Computed values

- Ca3Al2Te6 (R3): PBEsol volume per atom 36.6 A^3/atom